Calculations on Tl₅Cu₄S₄ (space group I4/m, No. 87) with r²SCAN yield a mean atomic volume of 22 Å^3/atom.